DFT results

Crystal; Space group; Method; (1/ρ)(dρ/dT) at room temperature [% per K]; Resistivity ρ at T = 77 K [uOhm cm]; Lowest 8 nm nanowire resistivity among the three axes at room temperature [uOhm cm]; Current-weighted MFP at room temperature [nm]; Transport relaxation time τ_tr (Drude model, 300 K) [fs]; Wiedemann–Franz electronic thermal conductivity at room temperature [W/mK]
SnTaS2; P63/mmc; PBEsol + spin-orbit coupling; 0.36; 5.3; 32; 9.1; 8.9; 26
AlTi3N4; Pm-3m; r2SCAN; 0.42; 2.1; 29; 3.7; 4.8; 33